Calculated properties

When O_i near the a-SiO₂/a-InGaZnO₄ interface (amorphous InGaZnO₄ layer, 3.7 Å away from interface 1, bonded to 1 oxygen when the charge is +2, and to 2 gallium and 1 indium when it is -2, Fermi level at the top of the valence band of amorphous InGaZnO₄, with respect to O₂ molecules) is calculated with r2SCAN meta-GGA (remark: one site in one model; includes a wider rearrangement of the stack; its depth differs with its charge; not checked against measurements), the defect formation energy in charge state +1 is 0.86 eV.
We ran rev-vdW-DF2 on the reaction Ir(acac)3(g) + 9/2 O2(g) → Ir(s) + 15 CO(g) + 21/2 H2(g) (acac: acetylacetonate) (remark: this method missed its lab check, putting depositions too far uphill) and found that its ΔEel for the reaction is 2.17 eV, its reaction free energy at 200 °C with each gas at 1 bar is -14.59 eV, its reaction free energy at 300 °C with each gas at 1 bar is -17.48 eV and its reaction free energy at 400 °C with each gas at 1 bar is -20.37 eV.
We ran RPBE on rescaled r2SCAN geometries on an unsupported Ø 0.76 nm nanowire with [001] axial orientation, made of orthorhombic Ni₂Si (space group Pnma) (30-atom Ni₂₀Si₁₀ repeat unit) and found that its DOS at EF is 0.720 states/(eV atom).
We ran PBEsol on HSE06 geometries on a Ti–La defect pair (Ti_Hf–La_Hf) in hafnon (HfSiO₄) (charge +1, spin 1, about C1 symmetry, nucleus: O with 1 Si at 1.66 Å and 2 Hf at 2.20 to 2.29 Å, 8.21 Å from the atom with the most spin) and found that its a_iso(¹⁷O) is -16.8 MHz, its anisotropic ¹⁷O hyperfine coupling constant b (A∥ = a + 2b) is -25.2 MHz and its Voronoi spin population of the atom is 0.316 electrons.
We ran collision-limit rate theory on PBE0-D3(BJ)//ωB97X-D3(BJ) on the metathesis reaction WBr₅ + AlCl₃ → WBr₄Cl + AlBrCl₂ in the gas phase (remark: not checked against measurements; no saddle was found, and the real rate may be far lower; strong spin-orbit coupling is left out) and found that its common logarithm of an upper bound on the second-order rate coefficient in cm³ molecule⁻¹ s⁻¹ at 100 °C in the infinite-pressure limit is -9.8, its common logarithm of an upper bound on the second-order rate coefficient in cm³ molecule⁻¹ s⁻¹ at 200 °C in the infinite-pressure limit is -9.8, its common logarithm of an upper bound on the second-order rate coefficient in cm³ molecule⁻¹ s⁻¹ at 300 °C in the infinite-pressure limit is -9.7 and its common logarithm of an upper bound on the second-order rate coefficient in cm³ molecule⁻¹ s⁻¹ at 400 °C in the infinite-pressure limit is -9.7.
We ran DD-PBE0 on interstitial H in a non-crystalline In-W-Zn mixed oxide (In:W:Zn = 3:1:2 by moles of metal) (remark: a learned potential made the glass; not checked against measurements) and found that its standard deviation across sites of the energy of a hydroxyl next to two trapped electrons relative to the hydride in charge state -1 is 0.41 eV.
We ran r2SCAN+rVV10//rev-vdW-DF2 on HCHO* dissociation to HCO* + H* on (CH₃)₃CN/Mo(110) with 2.9 (CH₃)₃CN species/nm² (1.75 nm² surface supercell) (remark: the same calculation in rev-vdW-DF2 missed its lab check on clean surfaces' barriers; the clean surface's cell may differ in width) and found that its coverage-induced shift of the transition-state energy from its clean-surface value, both relative to the gas phase is 0.21 eV.
We ran r2SCAN meta-GGA on a Ga atom (bonded to 4 O; 3.61 Å from the defect) at an O vacancy (charge 0; the missing O was bonded to 4 Zn; nearest metals Zn at 1.5 Å, Zn at 1.7 Å, Zn at 2.4 Å, Zn at 2.9 Å and Zn at 3.0 Å) in amorphous Ga-Zn oxide (Ga:Zn = 1:5) (remark: such values missed their lab check; a learned potential made the glass; includes a lasting rearrangement of the glass) and found that its gallium-71 quadrupolar coupling C_Q is 12.7 MHz and its ηQ is 0.47.